DFT results

berndtite (tin(IV) sulfide) [P-3m1, no. 164], As atom occupying a Sn lattice site (As_Sn), site fraction 1/9 by r²SCAN => calculated max. energy gap near E_F 0.963 eV, calculated ε(lowest unoccupied) − ε(highest occupied) 0.000 eV; vs lab value: SnS2 (P-3m1): band gap = 2.2 eV (n-type)
Ni₆In₂BiSb [P-6m2, no. 187], neutral C interstitial (Cᵢ), 30-atom supercell by mBEEF => DOS within ~0.4 eV of E_F 0.532 states/eV per atom
PdS (palladium(II) sulfide) [P6₃/mmc, no. 194], (11-20) surface plane, thickness t = 9.0 Å by r²SCAN => DOS within ~0.2 eV of E_F 0.532 states/eV per atom
ZrSc₃N₄ [Pm-3m, no. 221], P atom occupying a N lattice site (P_N) (next to 6 Sc), site fraction 1/16 by LDA (remark: doubtful: it includes the strain energy of another functional's geometry) => substitution energy 4.08 eV
Mg2ZnN2 [C2/m], (100) surface, 18.5 Å film by PBEsol => EA 3.76 eV
MgLa₂Ir₃Ge₄ [C222, no. 21], Pb atom occupying a Ge lattice site (Pb_Ge) (site 1 of 3), site fraction 1/12 by r²SCAN => substitution energy 1.70 eV
Al₂Si₂O₇ [P2₁/c, no. 14], neutral missing Al atom (v_Al), vs. pure elements, 44 atoms/cell by LDA (remark: doubtful: it includes the strain energy of another functional's geometry) => formation energy E_f 13.22 eV
BaHfS3 [R-3c], Sr substituting for Ba, 1 in 6 by HISS => calculated max. energy gap near E_F 2.416 eV, calculated ε(lowest unoccupied) − ε(highest occupied) 2.416 eV
SnPt₃S₈ [P2/m, no. 10] by HLE17 => average electron effective mass 0.61 mₑ
Ba₄GeBr₄ [C2/m, no. 12] by PBEsol (remark: doubtful: the gap is so narrow that the bands may be inverted) => average electron effective mass 0.47 mₑ
Rh₄Cu₅ [I4/mmm, no. 139], neutral missing Cu atom (v_Cu) (next to 4 Cu and 8 Rh), 27-atom supercell by r²SCAN => mean outward NN displacement Δr around the defect -0.021 Å, maximum displacement of a host atom from its unrelaxed position 0.025 Å
Nb₂MoSi₂ [P4/mbm, no. 127] by PET-OMat-S (machine-learned potential) => compression modulus 200 GPa
In₃P₂As [C2, no. 5], (100) surface plane, thickness t = 6.3 Å by HSEsol => calculated bandgap energy 1.25 eV
MgY₂Ag [P4/mmm, no. 123], (110) surface plane, thickness t = 7.8 Å by r²SCAN => work function Φ 3.51 eV
CaY₂InN [P4/mmm, no. 123] by r²SCAN => DOS within ~0.4 eV of E_F 0.218 states/eV per atom
Ca3TaN3 [Cmcm] by PET-MAD-S 1.6 (machine-learned potential) => lowest optical-branch frequency at the BZ center (negative for an imaginary mode) 61.58 cm-1
Y₆PdNi [Pmc2₁, no. 26] by HSEsol => calculated ε(lowest unoccupied) − ε(highest occupied) 0.000 eV
Ta2NbMo5 [I4/mmm], Hf substituting for Nb, 1 in 4 by HSE06 => DOS within ~0.4 eV of E_F 0.506 states/eV per atom
Ca₂LaBiO₆ [R-3, no. 148], (11-20) surface plane, thickness t = 9.0 Å by PBEsol+D3(BJ) (remark: doubtful: it includes the strain energy of another functional's geometry) => E_surf 1.33 J/m2
Au6CuAl2 [Fmmm], Pb substituting for Al, 1 in 6 by HISS => DOS within ~0.4 eV of E_F 0.246 states/eV per atom
La8AgSn2 [C2/m], (010) surface, 8.0 Å film by HSE06 => DOS within ~0.2 eV of E_F 0.921 states/eV per atom
Sr2MgZn [P4/mmm], (110) surface, 8.2 Å film by LDA => work function Φ 2.86 eV
CaMg₅Se₆ [C2/m, no. 12], neutral missing Mg atom (v_Mg) (site 2 of 3), 36-atom supercell by LDA => calculated max. energy gap near E_F 2.077 eV, calculated ε(lowest unoccupied) − ε(highest occupied) 0.000 eV
K₃TaSeTe₃ [R3m, no. 160], neutral Te on the Ta site (Te_Ta), 32-atom supercell by PBEsol (remark: doubtful: the moment doesn't fit the electron count, so bands are partly filled on this k-mesh) => calculated max. energy gap near E_F 1.034 eV, calculated ε(lowest unoccupied) − ε(highest occupied) 0.000 eV